optB86b-vdW on r²SCAN geometries run on CoSi2 [Fm-3m], Ga migration by the vacancy mechanism, on Si's site, paired with a vacancy of Si (remark: not checked against measurements; a structure wasn't relaxed in its final electronic state) finished: solute-vacancy binding energy (positive if they attract) = 0.09 eV